Computed values

compound; space group; method; result
PbCdIn2Cl6; P4mm; r²SCAN+rVV10; "Cd–Cl nearest-neighbor distance 2.46 Å; Pb–Cl nearest-neighbor distance 2.78 Å; In–Cl nearest-neighbor distance 3.18 Å"
C6H14ClNO5; P21; r²SCAN+rVV10; "H–O nearest-neighbor distance 0.98 Å; H–N nearest-neighbor distance 1.03 Å; C–H nearest-neighbor distance 1.09 Å; C–O nearest-neighbor distance 1.39 Å; H–Cl nearest-neighbor distance 2.14 Å"
Ag4BrCl6; Cm; r²SCAN+rVV10; "Ag–Cl nearest-neighbor distance 2.45 Å; Ag–Br nearest-neighbor distance 2.59 Å"
TiNbGaC; P-6m2; r2SCAN; "Ti–C nearest-neighbor distance 2.10 Å; Nb–C nearest-neighbor distance 2.20 Å; Ti–Ga nearest-neighbor distance 2.81 Å; Nb–Ga nearest-neighbor distance 2.83 Å"
Ta2WFe; Fm-3m; r2SCAN; "Ta–Fe nearest-neighbor distance 2.73 Å; Ta–W nearest-neighbor distance 2.73 Å"
CaCd3F8; Pm-3m; r2SCAN; "Ca–F nearest-neighbor distance 2.34 Å; Cd–F nearest-neighbor distance 2.34 Å"
LaVO2(IO3)4·H2O; P21; r2SCAN; "H–O nearest-neighbor distance 0.98 Å; V–O nearest-neighbor distance 1.63 Å; I–O nearest-neighbor distance 1.79 Å; La–O nearest-neighbor distance 2.43 Å"
Ca3AgSn12; P4/mmm; r2SCAN; "Ag–Sn nearest-neighbor distance 3.25 Å; Sn–Sn nearest-neighbor distance 3.25 Å; Ca–Sn nearest-neighbor distance 3.32 Å"
Ti3B2; P4/mbm; r2SCAN; "B–B nearest-neighbor distance 1.76 Å; Ti–B nearest-neighbor distance 2.40 Å"
LaSiAs3; Pbca; r2SCAN; "Si–As nearest-neighbor distance 2.30 Å; As–As nearest-neighbor distance 2.97 Å; La–As nearest-neighbor distance 3.10 Å"
CsGaTe2; C2/c; r²SCAN+rVV10; "Ga–Te nearest-neighbor distance 2.60 Å; Cs–Te nearest-neighbor distance 3.80 Å"
TiPd6Cu2; C2/m; r2SCAN; "Ti–Pd nearest-neighbor distance 2.54 Å; Pd–Cu nearest-neighbor distance 2.64 Å"